Computed values

## a-Al2O3/β-Ga2O3(-201), Al atom (bonded to 4 O at 1.73 to 1.78 Å; 2.2 Å from the defect's centre; 2.9 Å into the amorphous Al2O3 from the interface) at an O vacancy (charge +2; 1.0 Å into the amorphous Al2O3 from the interface) in a stack
HSE results
remark: one small model of the interface; the glass has partly ordered
intrinsic-atomic-orbital (IAO) charge of Al (ground state): 1.38 e